monoclinic In3Al2PN3As in Pm
functional: GGA-PBEsol
remark: doubtful: the cell and its end members may not have kept one structure
E_mix (ref. In3Al2N4As and In3Al2P4As, both R3m): 87.73 meV per atom